AlMe2Cl adsorbed on bare InAs(110), coverage 0.64 per nm², intact; r2SCAN+rVV10 (remark: this method missed its lab check); adsorption energy with respect to 1/2 (AlMe2Cl)2(g): -0.92 eV
gas-phase reaction TaCl4(OMe) → TaHCl4 + HCHO; ωB97M-V//PBE0-D3(BJ) (remark: not checked against measurements); reaction enthalpy ΔH_r at T = 298 K: 235.5 kJ mol⁻¹; Gibbs free energy of reaction at 298 K and 1 bar: 190 kJ mol⁻¹; Gibbs free energy of reaction at 500 K and 1 bar: 157 kJ mol⁻¹; Gibbs free energy of reaction at 700 K and 1 bar: 124 kJ mol⁻¹
unimolecular decomposition Zn(SiCl3)Cl⁻ → Cl⁻ + Zn(SiCl3) in vacuum; ωB97M-V//ωB97X-D3(BJ) (remark: not checked against measurements); ΔE_diss(0 K): 2.21 eV
amorphous InGaZnO4 of low density (4.75 g/cm³), O atom (bonded to 2 In and 1 Ga; to 2 In, 1 Ga and 1 Zn without the defect; 3.21 Å from the defect) at an O vacancy holding one H (charge -1; as H on metal; the missing O was bonded to 1 In and 3 Zn; nearest metals Zn at 1.7 Å, In at 2.0 Å, Zn at 2.3 Å, Zn at 3.1 Å and Zn at 3.2 Å); r²SCAN (remark: not checked against measurements; a learned potential made the glass; it may ionize in a larger cell; metals trap two of the electrons, and in HSE06 such forms are almost never as stable as charge +1; without the cell's charged background, about 0.2 eV higher per unit of positive charge; with the core hole its sign may differ); initial-state chemical shift of the O 1s binding energy from its mean in the defect-free film: 0.12 eV; ΔE_B(O 1s, initial state) with respect to the same site in the defect-free cell: -0.01 eV
bare Mo(110), reaction MoO2(acac)2 → MoO2(acac)2* (between the inhibitors; MoO2(acac)2 = bis(acetylacetonato)dioxomolybdenum) at a full inhibitor layer of bis(dimethylamino)dimethylsilane (bound by SiMe2(NMe2)2 → SiC6H17N2* + ½ H2; 2.0 per nm²), 1.54 nm² cell, gas at 10 Pa; transition-state theory on rev-vdW-DF2//r2SCAN+rVV10 (remark: not checked against measurements; from a constrained structure, not a true saddle; the adsorbed precursor is ionized, so this holds only at about one per cell; the inhibitors move aside, over an unknown barrier; the top may be a constrained point on the way into the layer; with estimated vibrations); decadic logarithm of the rate coefficient in s⁻¹ for reaction out of the adsorbed state at 250 °C: -1.7
clean monoclinic HfO2(-111), ordered monolayer of the thiol C8H18S (R-SH → RS* + H*, R = octyl, H* on a surface anion), 4.58 molecules per square nanometre, with 2 in the computational cell; BEEF-vdW on rev-vdW-DF2 geometries (remark: not checked against measurements; protons moved, so the layer isn't quite the equation's product); per-molecule reaction energy ΔE_r (from the uncoated surface and gaseous reactant, ΔE_r < 0 favorable): -1.08 eV
pseudomorphic W on bare TiN(100); rev-vdW-DF2 (remark: the same calculation in r2SCAN+rVV10 missed its lab check on wetting); energy change per atom on transferring metal from its unstrained bulk to monolayer 1 (negative when it wets): 1.98 eV; ΔE per atom for adding monolayer 2 from unstrained bulk metal: -0.04 eV; ΔE per atom for adding monolayer 3 from unstrained bulk metal: 0.35 eV; areal energy cost of depositing the first monolayer from the bulk metal (negative if favorable): 3.55 J m⁻²; energy released per atom on forming the first monolayer from free gas-phase atoms (positive if exothermic): 6.76 eV
hexagonal aluminum nitride (P6_3mc), N recoil, hexagonal wurtzite lattice, struck atom bound to 4 aluminum atoms, cell of 192 atoms at 0 K, a single 22.6 eV recoil in the [0.45 -1 0.55 0.56] direction, 32° from heading straight for a bonded atom, initial line of flight missing the aluminum atom 1.6 Å ahead by 1.0 Å; r²SCAN (remark: not checked against measurements); stored energy of the relaxed damage: 9.50 eV
polar orthorhombic (Pca2_1) ZrO2, Al on 6.25% of cation sites, compensating O vacancies on 1.56% of O sites, uncompensated O vacancies on 1.56% of O sites, at zero stress, single quasirandom Zr30Al2O62 supercell without domain walls, tensor axes: 1 long axis, 3 along P (P = 0 in fluorite); r2SCAN+rVV10; clamped-ion e33: 0.58 C/m2; internal-strain part of the piezoelectric stress constant e33: -2.30 C/m2; unrelaxed-ion elastic constant C33: 426 GPa
gas-phase DI process e⁻ + Se(CF3)2 → 2e⁻ + Se(CF3)⁺ + CF3; r2SCAN-D4//ωB97X-D3(BJ) (remark: not checked against measurements); thermochemical threshold at 0 K: 12.45 eV
aqueous oxidation of the Si-B bond of Si(OH)3-BH3⁻ (a cluster model of boron-doped silicon) by peracetic acid, single-step oxidation in 1 M etchant, 3 extra water molecules treated explicitly; ωB97M-V/SMD//B3LYP-D4 (remark: this method missed its lab check; the change with temperature is unreliable); free energy of activation ΔG_act (80 °C, max. rise from reactants or any prior minimum): 115.8 kJ mol⁻¹; common logarithm of the transition-state theory (TST) rate per bond per second in 1 molar etchant at 80 °C: -4.3
silicon, substitutional Te dopant, defect charge of +2; HSE; diagonal element of the isotropic on-site force-constant matrix of Te: 10.3 eV/Å²